Compound  Space group  System  Method  Remark  Result
4H-SiC  P63mc  S on C's site, in its lowest form at each charge  r2SCAN  not checked against measurements  lowest principal value of the elastic dipole tensor for q = +1, EF = E_VBM (positive = expansive) 10.8 eV; median eigenvalue of Pij for q = +1 and EF = Ev (positive = lattice expansion) 15.8 eV; largest principal elastic dipole component, q = +1, Fermi level referenced to and set at the VBM (positive sign for lattice dilation) 17.4 eV
low-density a-InGaZnO4 (ρ = 5.53 g/cm³)  -  Zn atom (bonded to 5 O; 3.64 Å from the defect) at an O vacancy holding one H (charge +1; as H on metal; the missing O was bonded to 2 In and 1 Zn; nearest metals In at 2.1 Å, In at 2.1 Å, Zn at 2.7 Å, Zn at 3.6 Å and Zn at 3.6 Å)  r2SCAN  such values missed their lab check; a learned potential made the glass  QCC C_Q for Zn-67 -14.2 MHz; quadrupolar asymmetry parameter ηQ 0.80
La,Ga-codoped m-ZrO2 (P21/c), 3.12% La and 3.12% Ga per cation site, compensating V_O on 1.56% of O sites  -  stress-free, one quasi-random Zr30LaGaO63 cell  PBEsol  not checked against measurements  shortest lattice parameter of the pseudocubic cell 5.136 Å; second-longest pseudocubic lattice parameter 5.204 Å; max(apc, bpc, cpc) 5.313 Å
amorphous-phase In2O3  -  In atom (bonded to 6 O; 3.36 Å from the defect) at interstitial H (charge -1; as H on metal; nearest metals In at 1.8 Å, In at 2.0 Å, In at 2.2 Å, In at 3.0 Å and In at 3.4 Å)  HSE06 on r2SCAN geometries  such values missed their lab check, which had only other elements; a learned potential made the glass; usually not the lowest form at this charge; includes a lasting rearrangement of the glass  indium-115 quadrupolar coupling C_Q -209 MHz
adsorbed SiH4 on the Si termination of C49-TiSi2(021) (indexed with a < c < b)  -  -  detailed balance with unit sticking on optB88-vdW//rev-vdW-DF2  the same calculation in rev-vdW-DF2 missed its lab check on binding energies  log10 of the desorption rate constant in s⁻¹ at 200 °C 13.2; log10 of the desorption rate constant in s⁻¹ at 300 °C 13.5; log10 of the desorption rate constant in s⁻¹ at 400 °C 13.6
hcp-Re symmetric tilt GB, GB plane (22-41), tilt axis [1-100]  -  -  r2SCAN  not checked against measurements; a lower structure may exist; the work of separation may be too high; may not be converged  separation energy 5.35 J/m^2
periclase (MgO)  -  Cu on the Mg site, in its lowest form at each charge  DD-r2SCAN  not checked against measurements  (−/0) level relative to the valence band maximum 5.35 eV; pressure dependence of the (0/-1) level above EV, d(ET − EV)/dP 26 meV/GPa; pressure dependence of the (0/-1) level depth below EC, d(EC − ET)/dP 38 meV/GPa
wurtzite GaN with O on 6.25% of the anion sites and compensating vacancies on 2.08% of the cation sites  -  stress-free, Ga47N45O3 cell, single domain  HSE06  not checked against measurements  C11 350 GPa; C12 128 GPa; C13 94 GPa; C33 378 GPa; C44 95 GPa